outward hydrogen transport at the WSi2(112) surface (tetragonal phase, Si termination), areal density 1.2 H atoms/nm², from the strongest binding site no more than 2.15 Å below the surface to the strongest one on it by rev-vdW-DF2 (remark: not checked against measurements) → overall classical barrier height (ZPE excluded) 0.52 eV, ZPE(TS) − ZPE(IS) -0.05 eV, rate prefactor ν at 300 °C 1.3e+13 s⁻¹
clean copper (111) surface, reaction SiH2I2 → SiH2I* + I* at a full inhibitor layer of butanethiol (bound by BuSH → C4H9S* + ½ H2; 6.1 per nm²), less one molecule per cell,, 1.48 nm² supercell by r2SCAN+rVV10 (remark: not checked against measurements) → reaction energy before product desorption, relative to the separated reactants -0.59 eV
low-density a-InGaZnO4 (ρ = 4.75 g/cm³), O atom (bonded to 1 In and 2 Zn; 2.84 Å from the defect) at interstitial H (charge -1; as H on metal; nearest metals Zn at 1.7 Å, In at 1.9 Å, In at 3.4 Å, Zn at 3.5 Å and Ga at 3.5 Å) by LAK on r2SCAN geometries (remark: such values missed their lab check; a learned potential made the glass; usually not the lowest form at this charge; includes a lasting rearrangement of the glass) → oxygen-17 quadrupolar coupling C_Q 3.86 MHz
Si(110)/SiO2 system, Si dangling bond (backed by three Si, a centre of the Pb family) near the interface, 0.9 Å into the Si from interface 1, total charge 0, reaction: Si• + H2O → Si-OH + H by LC-ωPBE (remark: one path at one site in one model; the bonds that change differ from those named; the released atom ends up bonded, not free; not checked against measurements) → reverse activation energy 1.15 eV
breakdown of C2H5 already adsorbed on platinum (111) into CH3* and CH2* by optB88-vdW//rev-vdW-DF2 (remark: not checked against measurements) → reaction energy for separately adsorbed reactants and products 0.28 eV
scandium–indium neutral-atom pair in isolation, lowest-energy state found, separate α and β spatial orbitals by scalar-relativistic r2SCAN → 2M_S at R = 0.3 Å 0.00, 2M_S at R = 0.35 Å 2, 2M_S at R = 0.4 Å 2, 2M_S at R = 0.45 Å 2, 2M_S at R = 0.5 Å 2, 2M_S at R = 0.6 Å 4
AlH3(N(CH3)3) adsorbed on Al/Ni-terminated NiAl(110) precovered with 4.3 CO per nm², surface cell area 0.94 nm² by rev-vdW-DF2 (remark: this method missed its lab check on clean surfaces) → chemisorption or physisorption energy (negative if bound) -2.07 eV, change in adsorption energy relative to the clean surface (positive = weaker binding) -0.13 eV
a single Ru adatom at a B step (with a triangular microfacet) of Ir(111) by transition-state theory on PBEsol with r2SCAN+rVV10's prefactor (remark: the same calculation in r2SCAN+rVV10 missed its lab check on barriers; functionals disagree on its spin; the prefactor is assumed, and may be tenfold off) → single-path rate of adatom descent at the step via atomic exchange at 25 °C 370000 s⁻¹, single-path rate of adatom descent at the step via atomic exchange at 100 °C 8.6e+06 s⁻¹, single-path rate of adatom descent at the step via atomic exchange at 250 °C 3.1e+08 s⁻¹, single-path rate of adatom descent at the step via atomic exchange at 400 °C 2.2e+09 s⁻¹
ZnO (bulk) [P63mc], etch reaction ZnO(s) + 2 HCl(g) + pyridine(g) → ZnCl2(py)(g) + H2O(g) (py = pyridine) by ωB97M-V//r2SCAN+rVV10 (remark: only r2SCAN+rVV10 has a lab check's verdict) → overall reaction energy per removed atom -1.12 eV
the gas-phase dissociative ionization e⁻ + InH2Ph → InHPh⁺ + H + 2 e⁻ by r2SCAN-D4//ωB97X-D3(BJ) (remark: not checked against measurements) → thermodynamic threshold energy at 0 K 9.11 eV
TMA/IrO2(110) (clean surface), molecular adsorbate, areal density 0.83 nm⁻² by r2SCAN+rVV10 (remark: this method missed its lab check; the thin slab distorts; at best metastable, as a reacted form is lower in r2SCAN+rVV10) → E(adsorbate/surface) − E(surface) − ½E(Al2Me6) -1.70 eV
stepped 4H-SiC(0001) surface with bilayer steps, H-terminated except at the reaction site, reaction B(CH3)3(g) → B(CH3)2* + CH3* (dissociative adsorption; B(CH3)2 goes to the C atom and CH3 to the Si atom) at an atom of a step's edge and a top atom bonded to it (bare C and bare Si), 2.62 nm² surface cell by rev-vdW-DF2//r2SCAN+rVV10 (remark: r2SCAN+rVV10 missed its lab check on barriers) → forward reaction barrier from the adsorbed state 0.10 eV, E_TS relative to separated reactants -0.35 eV, reverse activation energy 1.98 eV, max(E_j − E_i) over all states i and later states j of the reaction path 0.10 eV
(-111) surface of β-ZrF4, ligand transfer F* + Sn(acac)2 → acac* + SnF(acac), which hands acac to a top Zr atom (originally bonded to 6 F), 1.80 nm² surface cell by rev-vdW-DF2//r2SCAN+rVV10 (remark: r2SCAN+rVV10 missed its lab check on barriers; a lower path may exist; no saddle was found) → E_a,overall (largest rise from any state to a later one, incl. desorption) 1.12 eV
gas-phase reaction GeCl3(OMe) → GeHCl3 + HCHO by ωB97M(2)//PBE0-D3(BJ) (remark: not checked against measurements) → one-step activation enthalpy at 298 K 300.1 kJ mol⁻¹
ruthenium aluminide (RuAl) [Pm-3m], Zn at the Al position (Zn_Al), rich limits from the elemental reference phases or the onset of spontaneous vacancy formation, neglecting secondary compound phases by optB86b-vdW on r2SCAN geometries (remark: not checked against measurements) → defect formation energy of dissolved Zn, Ru-rich chemical potentials, bulk Zn reference 0.37 eV, defect formation energy of dissolved Zn, Al-rich chemical potentials, bulk Zn reference 1.63 eV
substitutional F at the O site in a-InGaZnO with In:Ga:Zn = 10:1:1, O site originally coordinated by Zn (2.03 Å) and three In (2.13, 2.16, 2.37 Å), E_F at the CBM, referenced to ½F2 and ½O2 by r²SCAN (remark: a learned potential made the glass; not checked against measurements; one site in one model; in a larger cell the conduction band may take its electrons) → E^f (q = -1) 0.18 eV
the gas-phase insertion WO2Cl2 + SiF2 → WO2(SiClF2)Cl by CCSD(T)//ωB97X-D3(BJ) (remark: the same calculation in ωB97M-V missed its lab check on transition metals' reaction enthalpies; a species has a lower, rearranged form) → Δ_rH(298 K) -102.2 kJ mol⁻¹
an α-In2Se3-type monolayer of In2Se3, at +2% biaxial strain, in a form with sixfold metals and the middle anion centred (AbCaB), on the polar form's lattice by LDA (remark: not checked against measurements) → relative energy with respect to the polar structure 122.34 meV per 5-atom cell
interstitial O in amorphous In-Zn oxide (In:Zn = 1:2), at a site where it rests at charge 0 as a peroxide ion, with O bonded to Zn at 1.94 Å, In at 2.29 Å, In at 2.55 Å, and O bonded to Zn at 1.99 Å, In at 2.18 Å by HSE06 (remark: a learned potential made the glass; not checked against measurements, and a related check on crystals missed; one site in one model) → ε(0/2-) − E_v 1.10 eV
wurtzite AlN [P63mc], interstitial N, in its lowest form at each charge by r²SCAN (remark: not checked against measurements) → relaxation volume at charge +1, Fermi level at the top of the valence band 11.8 Å³, relaxation volume at charge +1, Fermi level at the bottom of the conduction band 18.6 Å³, biaxial strain coefficient of the formation energy ((001) plane, tensile strain positive) in charge state +1, Fermi energy at the valence-band maximum -143 meV/%, strain derivative of the defect formation energy for uniaxial stress along [100] (tensile strain positive), charge state +1, E_F at the VBM, minimum over defect orientations -73 meV/%, max ∂E_form/∂ε for [100] uniaxial stress, tension positive, maximum taken over orientations, charge state q = +1, ε_F = VBM -6 meV/%
initially bare a-HfO2 after replacement of 2.5 O/nm² with Cl (2 Cl per O replaced), 1.20 nm² surface cell by RPBE//r2SCAN+rVV10 (remark: a rebuilt layer, which a real surface needn't reach; one patch of a glass that a learned potential made) → change in vacuum level on surface modification, aligned to the potential in the slab interior 0.83 eV
CH2CN/NiSi(111) with mixed Ni/Si termination by RPBE//rev-vdW-DF2 (remark: the same calculation in rev-vdW-DF2 missed its lab check) → formation energy E_f with respect to gaseous CH4, NH3 and H2 3.11 eV
yttrium–germanium co-doped tetragonal Hf0.5Zr0.5O2 (P42/nmc), on 12.5% and 6.25% of cation sites respectively, with 3.12% of O sites vacant as compensation, zero pressure, one Hf13Zr13Y4Ge2O62 SQS by r2SCAN+rVV10 → Y effective coordination number 7.3, mean bond length of yttrium atoms 2.307 Å, Hf effective coordination number 6.8, mean bond length of hafnium atoms 2.141 Å, Zr effective coordination number 6.5, mean bond length of zirconium atoms 2.145 Å
gaseous Zr(NH2)(NMe2)2, name: amidobis(dimethylamido)zirconium by ωB97M-V//ωB97X-D3(BJ) → E(cation//cation) − E(cation//neutral) -0.13 eV
HF/In2O3(111) (bixbyite phase, coverage 5.1 nm⁻², clean starting surface), removal of one surface atom as InF3(g), 1.78 nm² surface cell by rev-vdW-DF2//r2SCAN+rVV10 (remark: not checked against measurements; a rebuilt layer, which a real surface needn't reach; an upper bound) → removal energy at the easiest site found, with any ligands taken from the surface 4.09 eV
monoclinic (P21/c) HfO2 with La on 12.5% of the cation sites and compensating vacancies on 3.12% of the O sites, clamped to the polar phase's (001) plane at 0% biaxial strain, in its own lowest orientation, one quasi-random Hf28La4O62 cell by r²SCAN (remark: not checked against measurements) → ⟨ε^S⟩, static relative permittivity 18.9, static relative permittivity perpendicular to the film plane, strain held fixed, long axis along the normal and twofold axis lying in the plane 16.7, tr(ε_∞)/3 4.50, smallest principal value of ε_r^S (static) 16.4, intermediate principal component of the static permittivity tensor (clamped) 19.8, highest principal static relative permittivity at constant strain 20.6
alpha-calcium fluoride, interstitial Mg atom (Mg_i) by HSE06 → Mg–F nearest-neighbour bond length for charge +2 2.13 Å
a-In–Ga–Zn–O with cation ratio In:Ga:Zn = 5:1:3, O atom (neighbours Zn at 1.96 Å (which has 4 O), In at 2.17 Å (6 O), In at 2.26 Å (6 O), In at 2.28 Å (6 O)), defect-free, melt-quenched sample 1, broadened by 1 eV, energy scale aligned to the experimental peak of ZnO by r2SCAN with half a core hole (remark: such values missed their lab check; a learned potential made the glass) → oxygen K-edge photoabsorption onset (defined by σ reaching 0.25 Mb) 531.66 eV, center of mass of the O K-edge XAS spectrum between 528 and 548 eV 538.28 eV, O K-edge XAS peak position (1st of 4 peaks) 533.9 eV, O K-edge NEXAFS peak energy (2nd peak out of 4) 536.3 eV, photon energy at the 3rd of 4 O K-edge absorption maxima 538.6 eV, E_peak (O K-edge XAS, peak 4 of 4) 542.5 eV
gaseous AlMe(NMe2)2⁻, doublet, anion of: bis(dimethylamido)(methyl)aluminium by ωB97X-D3(BJ) (remark: the ion is at best metastable) → zero-point energy 5.382 eV
ZrO2:Sm (6.25 cat%) in the monoclinic P21/c phase with compensating V_O on 1.56% of sites, zero pressure, one Zr30Sm2O63 SQS by r2SCAN+rVV10 (remark: not checked against measurements) → isotropic aggregate bulk modulus, (K_V + K_R)/2 178 GPa, modulus of rigidity (Hill average) 83 GPa
F_O in the Mo(110)/a-SiO2/Mo(110) stack with 1.8 excess O per nm², 3.2 Å from the electrode's outer plane at interface 1, in the amorphous SiO2, at a site bonded to 2 Mo + 1 Si, 8.9×10¹³ per cm² by r²SCAN (remark: one site in one model; the defect moves or rebonds away from this site; includes another atom's leaving its site; includes a wider rearrangement of the stack; only its sign was checked against measurements) → electron barrier shift (positive for an increase in effective work function) 0.31 eV
rocksalt-structured Zn0.67Mg0.33O with substitutional Y (4.17% of cation sites) and charge-compensating cation vacancies (2.08% of cation sites), zero pressure, one Zn29Mg16Y2O48 SQS by r²SCAN (remark: the same calculation in r2SCAN+rVV10 missed its lab check) → total energy relative to the wurtzite structure 35.9 meV per formula unit